Calculated properties

When Mn2Cr3AlS8 (space group R-3m) is calculated with M08-SO, the calculated maximum gap around the Fermi energy is 3.782 eV, the calculated electronic gap between occupied and empty levels is 3.782 eV and the largest single-site spin moment (m_max) is 4.555 μB.

We ran SOGGA on a substitutional In impurity at the Ca site (InCa) (site 3 of 3) in breyite (CaSiO3) (1/6 substitution) and found that its substitution energy is 5.2 eV.

When RuIr2Co (space group P4/mmm) is calculated with PBEsol, the C12 is 116.4 GPa, the C13 is 225.7 GPa, the C33 is 508.0 GPa, the C44 is 254.6 GPa, the largest single-site spin moment (m_max) is 1.220 μB and the Hill-averaged Poisson ratio is 0.234.

We ran AM05 on the Na2AgCl3(100) surface (space group I4/mmm) (7.8 Å thin film) and found that its calculated minimum vertical band gap is 2.676 eV.

We ran HSE12 on a substitutional F impurity at the N site (FN) in LaRh2Si2N (space group I4/mmm) (1/5 substitution) and found that its D(E) averaged from about 0.4 eV below to about 0.4 eV above EF is 0.210 states/eV per atom.

When Zr8Si (space group I4/mmm) is calculated with PBEsol, the V/N is 21 Å³ per atom.

When Zn6Sb3AsO12 (space group Pc) is calculated with PBEsol, the K0 is 19 GPa.

We ran PBEsol on ordered In0.8Al0.1Ga0.1P0.4Sb0.6 (space group C2) (remark: doubtful: it relaxed to a cell whose proportions differ from the given one's by over 8%) and found that its enthalpy of formation is -0.1 eV atom⁻¹.

When Fe8Pt2NiPd (space group C2/m) is calculated with r2SCAN, the D(E) averaged from about 0.4 eV below to about 0.4 eV above EF is 0.715 states/eV per atom, the spin polarization near the Fermi level is -60.38 % and the largest single-site spin moment (m_max) is 2.963 μB.

We ran PBEsol on the ordered Sn0.25Ge0.75(11-20) surface (space group R-3) (15.5 Å thin film) and found that its D(E) averaged from about 0.2 eV below to about 0.2 eV above EF is 0.332 states/eV per atom.

We ran LDA on In substituting for Mg in karrooite (MgTi2O5) (space group Cmcm) (1 in 6) (remark: doubtful: the moment doesn't fit the electron count, so bands are partly filled on this k-mesh) and found that its net μ_spin per cell is 0.625 μB and its largest single-site spin moment (m_max) is 0.067 μB.

When a substitutional Li impurity at the Ga site (LiGa) in ZrAuGa2 (space group P4/mmm) (1/16 substitution) is calculated with PET-OMAD-S (machine-learned potential), the substitution energy is 0.3 eV.